Within rVV10, C4H4N6S2 (space group C2/c) (at 8 GPa) is found to have a m_h* (harmonic average over directions) of 1.866 m_0.
Within r²SCAN, NaScSe2 (space group P3m1, No. 156) is found to have a m_h* (harmonic average over directions) of 0.448 m_0.
Cl6InPbSc (space group P312, No. 149) was studied in WC (remark: doubtful), where its m_h* (harmonic average over directions) equals 2.085 m_0.
Within LDA, Cs3AgGe4 (space group Pmmn) is found to have a m_h* (harmonic average over directions) of 0.415 m_0.
Within PBEsol, Al2Ga2MgO8Zn (space group Imm2, No. 44) ((001) biaxial strain, ε = -1.5%) (remark: doubtful) is found to have a m_h* (harmonic average over directions) of 1.988 m_0.
Within PBEsol, In6O12W (space group R-3, No. 148) ([1-100]–[0001] shear strain: +3.6%) is found to have a m_h* (harmonic average over directions) of 2.765 m_0, an E_strained − E_unstrained of 3.798 meV atom⁻¹ and a shear stress of 2.744 GPa.
Within LDA, cinnabar-type HgO (+1% uniaxial deformation along [11-20]) (remark: doubtful) is found to have a m_h* (harmonic average over directions) of 1.858 m_0.
KNaSr2Cl6 (space group R3) (-1.6% biaxial strain in the (10-10) plane) was studied in HSE06 (remark: doubtful), where its m_h* (harmonic average over directions) equals 1.603 m_0.
PS4Sr (space group P-1, No. 2) was studied in WC, where its m_h* (harmonic average over directions) equals 0.743 m_0.
Within GLLB-SC, Br4HgPbTl2 (space group C2/m, No. 12) ((100) biaxial strain, ε = -1%) is found to have a m_h* (harmonic average over directions) of 0.569 m_0.
Within r²SCAN, Ga3B2As4Sb (space group Cm) is found to have a m_h* (harmonic average over directions) of 0.160 m_0.
Within r²SCAN, CdPb2S2Se (space group Imm2, No. 44) ([001]–[100] shear strain: +1.5%) is found to have a m_h* (harmonic average over directions) of 0.261 m_0, an E_strained − E_unstrained of 0.546 meV atom⁻¹ and a shear stress of 0.460 GPa.